Simulation summary

An O atom (of a hydroxyl; neighbours Zn at 2.05 Å (which has 4 O), Zn at 2.09 Å (4 O), Zn at 2.13 Å (5 O); H at 0.968 Å; 0.97 Å from the defect) at interstitial H (charge +1; as a hydroxyl; nearest metals Zn at 2.3 Å, Zn at 2.4 Å, Zn at 2.5 Å, Zn at 2.6 Å and Zn at 2.7 Å) in amorphous InZnO_x (In/Zn = 1/3) (spectral broadening 1 eV, measured ZnO peak used as the energy calibration standard) was studied in r²SCAN with a full core hole (remark: such values missed their lab check; a learned potential made the glass), where its onset energy of the oxygen K-edge NEXAFS spectrum at the 0.25 Mb level equals 533.10 eV, its center of gravity of the O K-edge absorption from 528 to 548 eV equals 539.42 eV, its oxygen K-edge absorption peak energy (1st of 3 peaks) equals 535.1 eV, its O K-edge absorption peak energy (2nd of 3 peaks) equals 538.9 eV and its E_peak (O K-edge absorption, peak 3 of 3) equals 544.0 eV.
P21/c Hf₀.₅Zr₀.₅O₂ with 9.38% of the cations replaced by Si (relaxed lattice parameters and positions (zero stress), one Zr₁₅Hf₁₄Si₃O₆₄ SQS, no configurational averaging) was studied in HSE06 on r²SCAN+rVV10 geometries (remark: not checked against measurements; the monoclinic phase is strongly distorted), where its highest occupied electronic level measured from that of the polar Pca2_1 structure, with energies lined up at the anions equals -0.03 eV and its lowest unoccupied level relative to that of the polar Pca21 phase, aligned at the anions equals 0.13 eV.
One impact of a neutral 6.8 eV Xe atom on bare Pt(111) (incident at 30° from the normal, on a line that passes 1.53 Å from Pt at the top and 1.72 Å from Pt at the top, slab at 0 K, depths below the host's highest atom, negative above it) was studied in r²SCAN molecular dynamics (remark: one trajectory, not a mean), where its change in potential energy ΔU at t = 1.3 fs equals -0.07 eV, its change in potential energy ΔU at t = 24 fs equals -0.11 eV, its change in potential energy ΔU at t = 44.4 fs equals -0.06 eV, its change in potential energy ΔU at t = 65.1 fs equals 0.39 eV, its change in potential energy ΔU at t = 87.5 fs equals 2.47 eV and its change in potential energy ΔU at t = 92.8 fs equals 2.96 eV.
Within one-shot HSE06 on r²SCAN+rVV10 orbitals and geometries, a free-standing rutile (P42/mnm) TiO₂(110) slab with 4 cation layers (1:1 replacement of oxygen by NH, 2 per side in a 38 Å² (2×1) cell) (remark: this method missed its lab check; sensitive to the arrangement of H; the k-mesh can miss a band edge) is found to have a bulk-referenced ionization potential (average of the two surfaces) of 6.52 eV.
The reaction Ru(tmm)(CO)3 → C7H5O3Ru* + H* (by C-H scission; Ru(tmm)(CO)3 = tricarbonyl(trimethylenemethane)ruthenium) at a full inhibitor layer of 1-hexyne (bound by BuCCH → C6H9* + ½ H2; 6.3 per nm²) on bare Ru(0001) (1.57 nm² cell, gas at 10 Pa) was studied in transition-state theory on rev-vdW-DF2//r²SCAN+rVV10 (remark: not checked against measurements; a structure isn't fully relaxed; from a constrained structure, not a true saddle; the final products' energy is unknown; with estimated vibrations), where its log10 of the site-normalized net reaction rate in s⁻¹ at 150 °C, with competing channels neglected equals -95.0, its log10 of the site-normalized net reaction rate in s⁻¹ at 250 °C, with competing channels neglected equals -77.1 and its log10 of the site-normalized net reaction rate in s⁻¹ at 350 °C, with competing channels neglected equals -64.9.
A vacant hafnium site in polar orthorhombic hafnium dioxide (space group Pca2₁, #29) (charge -3, spin 1/2, about C1 symmetry, nucleus: O with 2 Hf at 2.11 to 2.12 Å and 1 O at 2.20 Å, with the most spin) was studied in r²SCAN on HSE06 geometries (remark: this charge is never the stable one; the electron may be partly the host's own), where its nuclear quadrupole coupling constant of ¹⁷O equals -12.6 MHz and its local spin population from Voronoi analysis equals 0.765 electrons.
Within hybrid DFT (HSE06), the complex formed by the nitrogen interstitial and a nitrogen dopant on a carbon site in 4H-carborundum (4H polytype, charge +1, spin 1/2, on the quasi-cubic site of C, about Cs symmetry, nucleus: N with 4 Si at 1.85 to 1.92 Å, part of the defect, 3.78 Å from the atom with the most spin) is found to have a p contribution to the site's PAW-sphere spin magnetisation of 0.007 electrons.
HfCl4 adsorbed on a full inhibitor layer of dichlorodimethylsilane (bound by SiMe2Cl2 + H* → SiC2H6Cl* + HCl; 2.8 per nm²), less one molecule per cell, on OH-terminated amorphous SiO₂ (4.1 OH nm⁻²) (1.45 nm² periodic slab model) was studied in transition-state theory on optB88-vdW//r²SCAN+rVV10 (remark: not checked against measurements; one patch of a glass that a learned potential made; the slab has a lower form; with estimated vibrations), where its Arrhenius Ea for molecular desorption at 250 °C equals 0.96 eV, its common logarithm of k_des in s⁻¹ for the molecularly adsorbed species leaving intact at 150 °C equals 6.2, its common logarithm of k_des in s⁻¹ for the molecularly adsorbed species leaving intact at 250 °C equals 8.4 and its common logarithm of k_des in s⁻¹ for the molecularly adsorbed species leaving intact at 350 °C equals 9.9.
A Zn atom (bonded to 4 O; 2.55 Å from the defect) at an O vacancy holding one H (charge -1; as H on metal; the missing O was bonded to 1 In, 1 Ga and 2 Zn; nearest metals Ga at 1.9 Å, Zn at 2.1 Å, In at 2.3 Å, Ga at 2.4 Å and Zn at 2.5 Å) in amorphous InGaZnO₄ cooled from the melt at 270 K/ps was studied in LAK on r²SCAN geometries (remark: such values missed their lab check; a learned potential made the glass; metals trap two of the electrons, and in HSE06 such forms are almost never as stable as charge +1; the sign means little, as η is near 1), where its electric quadrupole interaction constant C_Q(⁶⁷Zn) equals 46.3 MHz.
the aqueous half-reaction [Fe(C2H7O7P2)(OH)(H2O)4]⁺ + e⁻ ⇌ [Fe(C2H6O7P2)(H2O)4] + H2O (ligand, in any protonation state: 1-hydroxyethane-1,1-diphosphonate) was studied in r²SCAN-D4/SMD//B3LYP-D4 with no outer waters and a literature proton hydration energy (remark: the same calculation in ωB97M-V/SMD missed its lab check; the method's mean absolute error on like measurements is 0.26 V), where its standard electrode potential relative to the standard hydrogen electrode (SHE) equals 0.52 V.
Within PBEsol+SOC + Boltzmann transport, fcc Ir(111) with a p(1×1) H overlayer at 1 ML coverage (primitive 2D unit cell of the surface) (remark: the same calculation in r2SCAN missed its lab check; the layer's order was imposed; the layer has no moiré or disorder to scatter from) is found to have a diffuse scattering fraction 1 - p (0 for specular scattering) of 0.472 and a (ρ_film − ρ0)·t/2 for a thick film with two identical surfaces of 2.94 μΩ cm nm.
H_i near the interfaces of HfO₂ with a SiO₂ interlayer on Si(001) (0.2 Å into the amorphous SiO₂ film, measured from interface 1 (top (001) surface of Si in contact with SiO₂), bonds to Si: 2 at charge +1, 1 at charge -1) was studied in DFT (r2SCAN) (remark: one site in one model; a metastable level in HSE06; its depth differs with its charge; the same calculation in HSE06 missed its lab check), where its ε(+1/0) − E_VBM, Si equals 0.49 eV.